## Ba2 Ca4 Sr3 in C2/m
GGA-PBEsol results
density of states within about 0.4 eV of the Fermi level: 1.459 states/eV per atom

## In3 Pd1 Rh2 Y3 in P-62m, (10-10)-oriented surface, 19.4 Å film
rev-vdW-DF2 results
calculated band gap: 0.00 eV

## Ag2 La5 Sb1 in I4/mcm
r2SCAN+D3(BJ)+SOC results
density of states within about 0.4 eV of the Fermi level: 1.189 states/eV per atom

## Al2 Rh1 Zr6 in P-62m
HSE results
density of states within about 0.4 eV of the Fermi level: 0.800 states/eV per atom